- rhombohedral barium bismuthate in R-3, K(Bi) (site 2 of 2), 1 in every 8 substituted: DFT (LDA) (remark: doubtful: it includes the strain energy of another functional's geometry) substitution energy 1.0 eV
- cubic Ti6CSb2 in Fm-3m: HSE12s DOS within ~0.2 eV of E_F 0.776 states/eV per atom